Calculated properties

[HSE06] oxygen vacancy near the HfO2/Si(001) interface, depth 3.8 Å in a-HfO2 from interface 1, top Si(001) face/HfO2, site bound to 4 Hf (remark: one site in one model; this method missed its lab check): Fermi contact coupling of 177Hf at the atom carrying the most spin, charge state +1 = 46.0 MHz
[HSE06] an O vacancy near the interface of amorphous HfO2 on amorphous Al2O3, 3.0 Å into the amorphous HfO2 from interface 2, at a site bonded to 2 Hf (remark: one site in one model; this method missed its lab check): Fermi contact coupling of 177Hf at the atom carrying the most spin, charge state +1 = 455.8 MHz
[HSE06] O vacancy near the interface of the (001) face of monoclinic HfO2 on amorphous SiO2, in monoclinic HfO2, 1.7 Å from interface 2, at a 3-Hf coordinated site (remark: one site in one model; this method missed its lab check): Fermi contact coupling of 177Hf at the atom carrying the most spin, charge state -1 = 9.6 MHz
[HSE06] V_O near an interface of HfO2/SiO2/Si(001), in the a-HfO2 film, 1.1 Å past its first interface with SiO2 (interface 2 of the stack), site's bonded neighbours: 3 Hf (remark: one site in one model; this method missed its lab check): Fermi contact coupling of 177Hf at the atom carrying the most spin, charge state +1 = 139.9 MHz
[HSE06+D3(BJ)] O vacancy near the interface of amorphous HfO2 on single-layer WS2, interface 1, depth 4.2 Å into a-HfO2, 3 hafnium neighbors (remark: one site in one model; this method missed its lab check): Fermi contact coupling of 177Hf at the atom carrying the most spin, charge state +1 = 185.1 MHz